Computed values

Q: What does r²SCAN give for a neutral Si monovacancy (VSi) (site 4 of 4) in ZrTiSi4 in Amm2 (30-atom cell)?
A: The density of states N(E) averaged over approximately EF ± 0.4 eV is 0.281 states/eV per atom.

Q: What does r²SCAN give for the (0 1 0) face of Ge2BiSbTe5 in Cm (6.2 Å film)?
A: The electron affinity (EA) is 3.76 eV.

Q: What does GGA-PBEsol give for the (11-20) face of FePtNi in P3m1 (6.6 Å film)?
A: The density of states N(E) averaged over approximately EF ± 0.2 eV is 0.957 states/eV per atom, the near-EF spin polarization is -47.58 % and the maximum spin magnetic moment on a single atom is 3.016 μ_B.

Task: estimate the DFT-LDA result for the (101) surface of CoNiSi4 in P4/mmm (12.3 Å film).
Answer: density of states N(E) averaged over approximately EF ± 0.2 eV 0.253 states/eV per atom

Q: What does GGA-PBE give for the (10-10) face of delta′-niobium nitride in P6_3/mmc (10.2 Å film) (remark: doubtful: it includes the strain energy of another functional's geometry)?
A: The surface energy σ is 2.34 J/m^2.

Q: What does PET-OMat-S (machine-learned potential) give for Ni12AlGaSi2 in I4/mmm?
A: The bulk elastic modulus is 203 GPa.

Task: estimate the SevenNet-0 (machine-learned potential) result for the (0001) face of Nb3S4 in P6_3/m (8.4 Å film).
Answer: surface energy σ 0.82 J/m^2

Task: estimate the GGA-PBE result for the (0 0 1) face of NiAl2 in Immm (4.0 Å film).
Answer: surface energy σ 1.51 J/m^2

Task: estimate the GGA-PBEsol result for the (1 1 0) face of Pb4SSe3 in P4/mmm (6.0 Å film).
Answer: mean nearest-neighbor separation 2.748 Å, vertical distance between the film's topmost and bottommost nuclei 2.831 Å and shortest nearest-neighbor distance 2.650 Å

Task: estimate the r²SCAN result for the (1 0 0) face of VWN2 in Imm2 (5.6 Å film).
Answer: surface energy σ 2.86 J/m^2

Task: estimate the GGA-PBEsol result for the (11-20) face of NiZnInBi in P3m1 (8.6 Å film).
Answer: density of states N(E) averaged over approximately EF ± 0.2 eV 0.603 states/eV per atom

Q: What does GGA-PBEsol give for the (0 0 1) face of MnP-type chromium phosphide (5.9 Å film) (remark: doubtful)?
A: The density of states N(E) averaged over approximately EF ± 0.2 eV is 1.275 states/eV per atom.

Q: What does HSE06@PBE give for chalcopyrite cadmium silicon arsenide?
A: The calculated direct band gap is 1.028 eV.
When it is measured, the band gap is 1.55 eV (chalcopyrite).

Task: estimate the r²SCAN result for the (0 0 1) face of Ta3Ge5Si in C2 (6.8 Å film).
Answer: density of states N(E) averaged over approximately EF ± 0.2 eV 0.587 states/eV per atom

Q: What does GGA-PBEsol give for the (1 0 0) face of rutile titanium dioxide (9.2 Å film)?
A: The electron affinity (EA) is 5.26 eV.
Experiment gives TiO2 (rutile, P42/mnm) an electron affinity of 3.9 eV (approximate).

Q: What does MS2 give for zinc telluride?
A: The calculated electronic band gap is 1.39 eV.
Measurements on it find a band gap of 2.3 eV (zincblende).

Q: What does DFT-LDA give for a neutral Hf monovacancy (VHf) in monoclinic hafnia (24-atom cell)?
A: The total spin moment per cell is 4 μ_B and the maximum spin magnetic moment on a single atom is 0.503 μ_B.

Q: What does GGA-PBEsol give for YInGa3Al3N8 in Pm?
A: The volume per atom is 12.2 Å^3/atom.

Task: estimate the GGA-PBEsol result for the (0 0 1) face of orthorhombic dicobalt phosphide (6.5 Å film).
Answer: density of states N(E) averaged over approximately EF ± 0.2 eV 1.338 states/eV per atom

Task: estimate the SevenNet-l3i5 (machine-learned potential) result for Mo2Pt4NiSi5 in Pm.
Answer: volume per atom 14.8 Å^3/atom

Task: estimate the DFT-LDA result for the (1 1 1) face of fluorite-type cobalt disilicide (15.3 Å film).
Answer: WF 5.28 eV
As measured, CoSi2 (Fm-3m) has a work function of 4.55 eV (polycrystal).

Q: What does MACE-MPA-0 (machine-learned potential) give for the (11-20) face of hexagonal PtSn (4.1 Å film)?
A: The surface energy σ is 0.77 J/m^2.

Task: estimate the GGA-PBE result for CsKPtC2 in P3m1 (remark: doubtful: the cell and its end members may not have kept one structure).
Answer: formation energy referenced to the P-3m1 phases of Cs2PtC2 and K2PtC2 19.73 meV/atom

Task: estimate the AM05 result for Mg substituting for In in In3ScAl2N6 in P31m (1 in 9) (remark: doubtful: it includes the strain energy of another functional's geometry).
Answer: substitution energy -0.10 eV